First-principles data

compound; case; functional; remark; E_coads (both molecules before reaction, negative when bound) [eV]; net energy change from separated reactants to separated products at the best site located [eV]
low-cristobalite SiO2(101) carrying 4.9 single silanol (≡Si–OH) sites per nm²; etch step (*O)3Si(CH3) + HF(g) + H2O(g) → (*O)3SiF + CH4(g) + H2O(g) (HF replacing CH3, with H2O as the proton's relay), 1.63 nm² surface cell; RPBE//r²SCAN+rVV10; not checked against measurements; -0.77; -1.49